## TaC in Fm-3m, in shear on (001) along [110], other stresses relaxed
r²SCAN results
remark: not checked against measurements; approximate; only a few wavevectors were tested
true stress at the first instability (by a soft phonon): 33.0 GPa
engineering shear strain at the first instability: 19.3 %

## ZnTe in F-43m, in tension along [100], other stresses relaxed
r²SCAN results
remark: not checked against measurements; approximate; only a few wavevectors were tested
true stress at the first instability (by a soft phonon): 14.1 GPa
engineering tensile strain at the first instability: 28.2 %